## amorphous WO3 with 4.1 OH per nm² (a model of tungsten's native oxide), MoO2Cl2 adsorbed on a full inhibitor layer of bis(dimethylamino)dimethylsilane (bound by SiMe2(NMe2)2 + 2 H* → SiC4H13N* + C2H7N; 2.0 per nm²), less one molecule per cell,, 1.46 nm² cell
optB88-vdW//r²SCAN+rVV10 results
remark: not checked against measurements; one patch of a glass that a learned potential made
adsorption energy for molecular (undissociated) adsorption, negative if favorable: -1.36 eV

## Sc + Hg system (two neutral atoms in free space), lowest electronic state found, relative to the separate atoms
scalar-relativistic Hartree-Fock results
remark: not checked against measurements
interatomic potential at 0.7 Å: 735.2 eV
interatomic potential at 0.8 Å: 437.8 eV
interatomic potential at 0.9 Å: 271.8 eV
interatomic potential at 1 Å: 174.9 eV
interatomic potential at 1.1 Å: 115.5 eV
interatomic potential at 1.2 Å: 77.87 eV

## the gas-phase reaction W(CO)5(N2) → W(CO)5 + N2
PBE0-D3(BJ) results
remark: this method missed its lab check
bond dissociation enthalpy at 298 K: 104.8 kJ/mol
ΔS of reaction at T = 298 K and p = 1 bar: 146 J/(mol K)

## gas-phase reaction OsO4 → OsO3 + O
a collision-limit estimate on CCSD(T)//PBE0-D3(BJ) results
remark: not checked against measurements
upper bound on log10(k∞/s⁻¹) at 200 °C: -28.5
upper bound on log10(k∞/s⁻¹) at 300 °C: -20.3
upper bound on log10(k∞/s⁻¹) at 400 °C: -14.6